| compound | case | method | r(Cr–Cl) for the bond being broken [Å] | Cr–Cl Mayer BO (bond being broken) | forming C–Cl bond length [Å] | MBO of the forming C–Cl bond |
|---|---|---|---|---|---|---|
| first-order saddle point along the gas-phase abstraction path from CrO2Cl2 + CH3 to CrO2Cl + CH3Cl | doublet reaction channel | ωB97X-D3(BJ) | 2.11 | 0.99 | 2.73 | 0.12 |